InOCl (#59) was studied in r²SCAN+rVV10, where its shear modulus equals 24.4 GPa, its Young's modulus equals 60.3 GPa, its Poisson ratio equals 0.23, its density equals 4.75 g/cm³, its hydrostatic bulk modulus equals 25.4 GPa and its universal anisotropy index equals 3.6. Experimentally, it has a density of 4.64 g/cm³.
V4Mo5 (#12) was studied in DFT (r2SCAN), where its shear modulus equals 87.0 GPa, its Young's modulus equals 233 GPa, its Poisson ratio equals 0.34, its density equals 8.70 g/cm³, its hydrostatic bulk modulus equals 239 GPa and its universal anisotropy index equals 0.79.
Y5InSi2 (I4/mcm) was studied in DFT (r2SCAN), where its shear modulus equals 41.8 GPa, its Young's modulus equals 102 GPa, its Poisson ratio equals 0.22, its density equals 4.87 g/cm³, its hydrostatic bulk modulus equals 60.4 GPa and its universal anisotropy index equals 0.42.
Within DFT (r2SCAN), La2Rh4PdSb3 (P-4m2) is found to have a shear modulus of 30.1 GPa, a Young's modulus of 83.8 GPa, a Poisson ratio of 0.39, a density of 9.20 g/cm³, a hydrostatic bulk modulus of 126 GPa and a universal anisotropy index of 0.92.
WPd2Pt3 (#65) was studied in DFT (r2SCAN), where its shear modulus equals 99.1 GPa, its Young's modulus equals 263 GPa, its Poisson ratio equals 0.33, its density equals 18 g/cm³, its hydrostatic bulk modulus equals 255 GPa and its universal anisotropy index equals 0.31.
Within DFT (r2SCAN), SmCoSi3 (#107) is found to have a shear modulus of 78.1 GPa, a Young's modulus of 195 GPa, a Poisson ratio of 0.25, a density of 6.14 g/cm³, a hydrostatic bulk modulus of 129 GPa and a universal anisotropy index of 0.01.
V2Ni2Ga (#65) was studied in DFT (r2SCAN), where its shear modulus equals 46.6 GPa, its Young's modulus equals 128 GPa, its Poisson ratio equals 0.37, its density equals 7.80 g/cm³, its hydrostatic bulk modulus equals 165 GPa and its universal anisotropy index equals 28.
spinel CdAl2S4 (#227) was studied in DFT (r2SCAN), where its shear modulus equals 36.3 GPa, its Young's modulus equals 95.7 GPa, its Poisson ratio equals 0.32, its density equals 3.58 g/cm³, its hydrostatic bulk modulus equals 88.4 GPa and its universal anisotropy index equals 1.8. When it is measured, the density is 3.65 g/cm³ (spinel, metastable high-pressure phase, X-ray density). When CdAl2S4 (tetragonal, I-4) is measured, the bulk modulus is 44.6 GPa.
Within DFT (r2SCAN), YSeF (#187) is found to have a shear modulus of 49.6 GPa, a Young's modulus of 128 GPa, a Poisson ratio of 0.29, a density of 5.66 g/cm³, a hydrostatic bulk modulus of 98.2 GPa and a universal anisotropy index of 0.29.
BaY2S4 (#62) was studied in r²SCAN+rVV10, where its shear modulus equals 35.3 GPa, its Young's modulus equals 89.9 GPa, its Poisson ratio equals 0.27, its density equals 4.13 g/cm³, its hydrostatic bulk modulus equals 65.1 GPa and its universal anisotropy index equals 0.10. Experiment gives it a density of 4.03 g/cm³ (CaFe2O4 type, X-ray density).
Nd2Mn3Cu9P7 (#174) was studied in DFT (r2SCAN), where its shear modulus equals 59.2 GPa, its Young's modulus equals 152 GPa, its Poisson ratio equals 0.28, its density equals 6.77 g/cm³, its hydrostatic bulk modulus equals 116 GPa and its universal anisotropy index equals 0.05.
HfTaFe (#107) was studied in DFT (r2SCAN), where its shear modulus equals 73.9 GPa, its Young's modulus equals 192 GPa, its Poisson ratio equals 0.30, its density equals 13.8 g/cm³, its hydrostatic bulk modulus equals 160 GPa and its universal anisotropy index equals 0.27.